Simulation summary

r2SCAN+rVV10 run on NiS3 [#58] finished: maximum local magnetic moment = 0.91 μB, magnetization = 0.18 T, magnitude of the spin polarization at the Fermi level = 98 %, energetic preference for ferromagnetism over the lowest-lying alternative ordering = 20.6 meV per magnetic atom
r2SCAN+U+rVV10 run on PbMn2O4 [#2] finished: maximum local magnetic moment = 3.30 μB, magnetization = 0.00 T, energetic preference for ferromagnetism over the lowest-lying alternative ordering = -82 meV per magnetic atom
r2SCAN+U run on K2CuMnF6 [P4/mmm] finished: maximum local magnetic moment = 4.11 μB, magnetization = 0.34 T, magnitude of the spin polarization at the Fermi level = 100 %, energetic preference for ferromagnetism over the lowest-lying alternative ordering = 13.5 meV per magnetic atom
r2SCAN+U run on Ba2FeO4 [#64] finished: maximum local magnetic moment = 3.37 μB, magnetization = 0.44 T, energetic preference for ferromagnetism over the lowest-lying alternative ordering = 1 meV per magnetic atom
r²SCAN run on Ce2Ni12P7 [#174] (remark: the magnetic order is undecided) finished: maximum local magnetic moment = 0.31 μB, magnetization = 0.04 T, magnitude of the spin polarization at the Fermi level = 9 %
r²SCAN run on SrEuCl2F2 [#129] finished: maximum local magnetic moment = 6.77 μB, magnetization = 0.69 T, energetic preference for ferromagnetism over the lowest-lying alternative ordering = 0.0 meV per magnetic atom
r²SCAN run on cobalt pyroborate (Co2B2O5) [#2] finished: maximum local magnetic moment = 2.57 μB, magnetization = 0.00 T, energetic preference for ferromagnetism over the lowest-lying alternative ordering = -7 meV per magnetic atom
r2SCAN+U run on CoSi2O5 [Cccm] finished: maximum local magnetic moment = 2.50 μB, energetic preference for ferromagnetism over the lowest-lying alternative ordering = -18 meV per magnetic atom